Computed values

Compound	Space group	System	Functional	Result
AlB7N6P2	Cm, monoclinic	-	PBE+D3(BJ)	shortest distance from Al to its first shell of neighbours 1.705 Å; longest distance from Al to its first shell of neighbours 1.747 Å
HfZrNi2Sn2	R3m	+2% uniaxial strain along [0001]	LDA	volume 18.1 Å³/atom
Sn2Pt2S7Se	Cm, monoclinic	under uniaxial strain of +3% in the [100] direction, other dimensions fixed	PBE+D3(BJ)	mean electron effective mass 0.51 m_e
cuprite Cu2O	-	-1.5% uniaxial deformation along [111]	MACE-MPA-0+D3(BJ) (machine-learned potential)	lowest optical phonon at the zone centre (negative if imaginary) 49.67 cm⁻¹